Calculated properties

bare rutile SnO2(110), etch step CHF3(g) → CF2 (near the surface, with no covalent bond to it) + F (on 1 Sn) + H (on 1 O) (CHF3 breaking its C-F bond), 1.29 nm² cell / r2SCAN+rVV10 (remark: sensitive to the slab's thickness) / calculated initial thin-slab band gap including surface states: 1.41 eV / calculated transition-state bandgap of the thin slab with surface states: 1.47 eV
F-terminated α-cristobalite SiO₂(101) (4.9 F nm⁻²), etch step (*O)2SiF2 + CF4(g) → (*O)SiF3 + *OCF3 (CF4 breaking the Si-O back bond; once the site has reacted with 1 HF), 1.63 nm² cell / r2SCAN+rVV10 / calculated initial thin-slab band gap including surface states: 6.99 eV / calculated transition-state bandgap of the thin slab with surface states: 2.33 eV / calculated HOMO–LUMO gap of the thin slab with the reaction products adsorbed, including surface states: 7.07 eV
amorphous Si3N4 with 4.3 F and 4.3 NH per nm², etch step F2(g) → F (on a further H) + F (on a further N), with the surface's N-H parted, which frees HF (the first reaction of F2 near the Si-N back bond of (*N)SiF3; once the site has reacted with 2 HF), at a site with one Si that starts bonded to F at 1.57, F at 1.58, F at 1.58 and N at 1.67 Å, 1.16 nm² cell / HSE06-D3(BJ)//r2SCAN+rVV10 (remark: its edge-sharing tetrahedra may be unusually reactive; one patch of a glass that a learned potential made; one site of one small amorphous model; the surface is metastable, as it has a lower form) / calculated HOMO–LUMO gap of the thin slab with the reaction products adsorbed, including surface states: 4.41 eV
F/Si₀.₅Ge₀.₅(100)-(2×1) at a coverage of one F on each dimer atom, etch step (*Ge)(*GeF)(*Si)SiF + HF(g) → (*GeF)(*Si)SiF2 + *GeH (HF breaking the Si-Ge back bond), at the Si that starts bonded to F at 1.59, Si at 2.35, Ge at 2.39 and Ge at 2.47 Å, whose 2.39 Å bond breaks, 1.22 nm² cell / HSE06-D3(BJ)//r2SCAN+rVV10 (remark: its k-points omit Γ, so the gap may be too wide; one random arrangement of the alloy) / calculated initial thin-slab band gap including surface states: 1.82 eV / slab valence band maximum (VBM) including surface states, relative to vacuum, before reaction: -7.36 eV / slab LUMO energy vs. vacuum before the reaction step: -5.54 eV / calculated transition-state bandgap of the thin slab with surface states: 1.80 eV / calculated HOMO–LUMO gap of the thin slab with the reaction products adsorbed, including surface states: 1.96 eV
Si(100)-(2×1), with one NH2 and one H on each dimer, and every NH2 on the same side of the row, reaction NH2* + aniline → NHPh* + NH3 (surface group's replacement), 1.18 nm² cell / r2SCAN+rVV10 (remark: its k-points omit Γ, so the gap may be too wide) / calculated band gap of the thin slab before the reaction step (surface states included): 1.52 eV / calculated transition-state bandgap of the thin slab with surface states included: 1.39 eV / calculated electronic gap of the thin slab model with its surface states following the reaction and release of any volatile product: 1.54 eV
slab of Ge(111) whose top-layer atoms are each capped with one Cl, etch step (*Ge)3GeCl + NH3(g) → (*Ge)3Ge(NH2) + HCl(g) (NH3 replacing Cl), 1.25 nm² cell / r2SCAN+rVV10 (remark: its k-points omit Γ, so the gap may be too wide; other bonds change too) / calculated gap between the highest occupied and lowest unoccupied levels of the thin slab, surface states included, after the step and loss of any gaseous product: 1.39 eV
H-capped 4H-SiC(0001̄), neutral Sn atom on Si's site, 0.98 nm² cell / HSE06-D3(BJ)//r2SCAN+rVV10 (remark: its k-points omit Γ, so the gap may be too wide) / calculated gap of the thin slab with its surface states (with Sn in the second atomic layer): 3.70 eV / highest occupied level of the slab (with Sn in the second atomic layer, relative to vacuum): -4.46 eV / lowest unoccupied level of the slab (with Sn in the second atomic layer, relative to vacuum): -0.76 eV / calculated gap of the thin slab with its surface states (with Sn in the fourth atomic layer): 3.70 eV / highest occupied level of the slab (with Sn in the fourth atomic layer, relative to vacuum): -4.48 eV / lowest unoccupied level of the slab (with Sn in the fourth atomic layer, relative to vacuum): -0.78 eV
H-covered AlN(0001), neutral Ga atom on Al's site, H on three top atoms in four, 1.00 nm² cell / r2SCAN+rVV10 (remark: its k-points omit Γ, so the gap may be too wide) / calculated gap of the thin slab with its surface states (with Ga in the third atomic layer): 4.03 eV / calculated gap of the thin slab with its surface states (with Ga in the fifth atomic layer): 4.01 eV
AlN(101̄0) passivated with one NH₂ group per top-layer Al and one H atom per top-layer N, reaction N-AlMe(OiPr)* + NH2 → N-Al(OiPr)(CH2)* + NH3 (hydrogen abstraction by a radical; following N-H* + AlMe2(OiPr) → N-AlMe(OiPr)* + CH4; the grafted Al is bonded to one N and one NH2 of the surface), 0.93 nm² cell / HSE06-D3(BJ)//r2SCAN+rVV10 / calculated band gap of the thin slab before the reaction step (surface states included): 4.92 eV / highest occupied orbital energy E_HOMO of the unreacted slab (vacuum level at zero): -5.89 eV / energy of the slab's lowest unoccupied state relative to the vacuum level before reaction: -0.97 eV / calculated transition-state bandgap of the thin slab with surface states included: 2.98 eV / calculated electronic gap of the thin slab model with its surface states following the reaction and release of any volatile product: 3.60 eV / slab HOMO energy vs. vacuum after reaction (any gas-phase product removed): -5.79 eV
clean Si(001)-2×1, strained by −1.5% in its plane, neutral C atom on Si's site, 2.29 nm² cell / HSE06-D3(BJ)//r2SCAN+rVV10 (remark: its k-points omit Γ, so the gap may be too wide) / calculated gap of the thin slab with its surface states (with C in the sixth atomic layer): 1.02 eV / highest occupied level of the slab (with C in the sixth atomic layer, relative to vacuum): -5.49 eV / lowest unoccupied level of the slab (with C in the sixth atomic layer, relative to vacuum): -4.46 eV / calculated gap of the thin slab with its surface states (with C in the ninth atomic layer): 1.03 eV / highest occupied level of the slab (with C in the ninth atomic layer, relative to vacuum): -5.49 eV / lowest unoccupied level of the slab (with C in the ninth atomic layer, relative to vacuum): -4.46 eV
amorphous Si₂N₂O with NH₂, OH and NH surface densities of 1.7, 3.4 and 3.4 nm⁻², respectively, etch step (*NH)(*O)SiF2 + HF(g) → (*O)SiF3···*NH2 (HF adding across the Si-N back bond; once the site has reacted with 1 HF), at the Si that starts bonded to F at 1.58, F at 1.60, O at 1.62 and N at 1.68 Å, 1.18 nm² cell / HSE06-D3(BJ)//r2SCAN+rVV10 (remark: one patch of a glass that a learned potential made; one site of one small amorphous model; the surface is metastable, as it has a lower form) / calculated initial thin-slab band gap including surface states: 5.14 eV / slab valence band maximum (VBM) including surface states, relative to vacuum, before reaction: -6.16 eV / slab LUMO energy vs. vacuum before the reaction step: -1.03 eV / calculated transition-state bandgap of the thin slab with surface states: 5.28 eV